Calculated properties

crystal; system; method; remark; segregation energy ΔE_seg from a bulk Cu substitutional site (negative if bound) [eV]
Ta segregated at the Σ5 (310)[001] symmetric tilt grain boundary in fcc Cu; substituting on the most compressed Cu site, one solute atom per 0.81 nm²; DFT (r2SCAN); this method missed its lab check; 0.41